Computed values

## Hf-terminated SrHfO₃(101) (orthorhombic perovskite structure) covered by CuPd(110)
r2SCAN+rVV10 with HSE06 band edges results
Ec − EF at the interface: 3.12 eV

## C2/c Y2MoO6(100) on P42/nmc HfO2(100)
r2SCAN+rVV10 with HSE06 band edges results
VBO (film relative to the substrate): 0.99 eV
CBO (film relative to the substrate): -1.98 eV

## monoclinic ScAl₃N₄(010) [wurtzite (11-20)] grown on orthorhombic Ag₂SO₄(001)
r2SCAN+rVV10 results
work of separation per unit area: 1.60 J/m^2
minimum distance across the interface d_min: 1.92 angstrom
interface dipole: -0.44 eV

## hexagonal Tb(0001)/rhombohedral KLaO₂(0001)
r2SCAN+rVV10 with HSE06 band edges results
remark: this method failed a lab check: a barrier's change between two metals on one substrate; 4f levels left out
Ec − EF at the interface: 4.39 eV
EF − Ev at the interface: 0.74 eV

## bcc Ta(110) grown on monoclinic ZrSe₃(001)
r2SCAN+rVV10 results
remark: this method failed a lab check: work of separation
work of separation per unit area: 3.24 J/m^2

## tetragonal MgAs₄(100) grown on cubic BaF₂(110)
r2SCAN+rVV10 results
work of separation per unit area: 0.53 J/m^2
minimum distance across the interface d_min: 1.90 angstrom
interface dipole: 1.93 eV

## ZrSe2 on SnS2
r2SCAN+rVV10 results
interface binding energy: 12.96 meV Å⁻²
interface spacing: 3.39 angstrom
interface dipole: 0.042 eV

## tetragonal CuInSe₂(110)/rhombohedral BaTiO₃(112̄0) heterojunction
r2SCAN+rVV10 with HSE06 band edges results
VBO (film relative to the substrate): 2.65 eV
CBO (film relative to the substrate): -0.27 eV

## RhGa on top of ZnO(0001)
r2SCAN with HSE06 band edges results
remark: this method failed its lab check
Ec − EF at the interface: -0.40 eV
EF − Ev at the interface: 2.90 eV

## MoSi₂(001) (molybdenum disilicide structure) covered by Ir(111)
r2SCAN+rVV10 results
remark: this method failed its lab check
interface separation energy: 4.96 J/m^2
metal–substrate work of adhesion Wa (not exceeding 2σ_metal): 4.96 J/m^2
contact angle: 45 °

## β-BaCu₄S₃(011)/tetragonal BaTiO₃(210) heterojunction
r2SCAN+rVV10 with HSE06 band edges results
VBO (film relative to the substrate): 2.63 eV
CBO (film relative to the substrate): 0.21 eV

## pyrite CoS₂(100) grown on tetragonal Sr₂ZnN₂(001)
r2SCAN+rVV10 results
remark: this method failed a lab check: work of separation
work of separation per unit area: 0.77 J/m^2

## Fm-3m TiC(100) on Fd-3m Lu2Ti2O7(100)
r2SCAN+rVV10 with HSE06 band edges results
remark: this method failed a lab check: a barrier's change between two metals on one substrate
Ec − EF at the interface: 0.60 eV
EF − Ev at the interface: 3.67 eV

## A15 Nb₃Te(110)/tetragonal Si₃Ge(112) [diamond structure (110)]
r2SCAN+rVV10 with HSE06 band edges results
remark: this method failed a lab check: a barrier's change between two metals on one substrate
Ec − EF at the interface: 0.71 eV
EF − Ev at the interface: 0.12 eV

## F-43m AgI(110) on P-4m2 HgCdTe2(112) [zincblende (110)], fit 3
r2SCAN+rVV10 with HSE06 band edges results
remark: not checked against measurements
VBO (film relative to the substrate): -0.41 eV
CBO (film relative to the substrate): 1.44 eV

## cubic YSb(100) grown on tetragonal Ba₂PbO₄(001)
r2SCAN+rVV10 results
minimum distance across the interface d_min: 2.08 angstrom
interface dipole: 1.64 eV

## interface between NdN₀.₃₉O₀.₉₁ and 4H-SiC
r2SCAN with hybrid band edges results
remark: a learned potential made the glass; this method failed a lab check: barrier for electrons; 4f levels left out
electron injection barrier: -0.568 eV

## Ga₀.₂₅Al₀.₇₅N/Ga₀.₅₆₂₅Al₀.₄₃₇₅N heterojunction, coherently strained to (0001)-oriented GaN
HSE06 + spin-orbit coupling results
CBO (second layer relative to the first layer): -0.408 eV
theoretical band gap Eg of the first layer: 4.544 eV
theoretical band gap Eg of the second layer: 4.003 eV

## Yb₃Ge₅ on top of AlGaSb₂(001)
r2SCAN with HSE06 band edges results
remark: this method failed a lab check: a barrier's change between two contacts on one III–V crystal; this method failed a lab check: a barrier's change between two nitrides or other such compounds on Si or Ge
Ec − EF at the interface: 0.69 eV
EF − Ev at the interface: 0.16 eV

## orthorhombic Ag₃Sn(001) grown on tetragonal CdZnTe₂(001) [zincblende (100)]
r2SCAN+rVV10 results
remark: this method failed a lab check: work of separation
work of separation per unit area: 0.60 J/m^2

## W₂B on top of GaN(0001)
r2SCAN with HSE06 band edges results
remark: this method failed its lab check
Ec − EF at the interface: 1.02 eV
EF − Ev at the interface: 2.13 eV

## interface between Ta₀.₈Si₀.₂O₂.₄ and GaN
dielectric-dependent PBE0 results
remark: a learned potential made the glass
theoretical gate dielectric bandgap: 6.054 eV

## cubic YNiBi(110)/hexagonal MoTe₂(0001) heterojunction
r2SCAN+rVV10 with HSE06 band edges results
VBO (film relative to the substrate): 0.87 eV
CBO (film relative to the substrate): -0.12 eV

## NiGe on top of InAlP₂(110)
r²SCAN results
energy per unit interface area: 1.08 J/m^2